First-principles data

1. Y6Co4NiPd [I4/mmm]: optB86b-vdW magnetization M 0.18 μB/atom
2. CoSnCl5F [P1], at 2 GPa: PBEsol+U magnetization M 0.38 μB/atom
3. PtNi₃ [No. 166], +3% shear strain between [1-100] and [0001]: vdW-DF2 magnetization M 0.56 μB/atom; vs experimental value: unstrained Ni0.75Pt0.25 (alloy): saturation moment per atom 0.44 μB
4. L12 CrNi3 [Pm-3m]: DFT (LDA) magnetization M 0.54 μB/atom
5. CrCo₅ [No. 65]: AM05 (remark: doubtful) magnetization M 0.61 μB/atom
6. MnFe2Co3 [P4/mmm]: DFT (LDA) magnetization M 2.31 μB/atom
7. Rb₂PdCuF₆ [No. 225], on the lattice of Rb2PdAgF6: PBEsol+SOC magnetization M 0.00 μB/atom
8. Ti2MnFeRu4 [I4/mmm]: DFT (r2SCAN) magnetization M 0.91 μB/atom